Calculated properties

r2SCAN run on SrGaPO (P6_3mc), calculated at 600 K finished: cubic forces at classical thermal displacements percent of harmonic = 27, four phonon percent of heat carrying phonons scattering = 16, tunnelling percent of conductivity = 2
r2SCAN run on InAl3As4 (P-43m), at 300 K finished: cubic forces at classical thermal displacements percent of harmonic = 16, four phonon percent of heat carrying phonons scattering = 13, tunnelling percent of conductivity = 1
r2SCAN+U run on NiFe2(PO4)3 (R-3c), calculated at 600 K finished: cubic forces at classical thermal displacements percent of harmonic = 23, four phonon percent of heat carrying phonons scattering = 28, tunnelling percent of conductivity = 50
r2SCAN+U run on CaVO2 (R-3m), calculated at 300 K finished: cubic forces at classical thermal displacements percent of harmonic = 15, four phonon percent of heat carrying phonons scattering = 5, tunnelling percent of conductivity = 0.00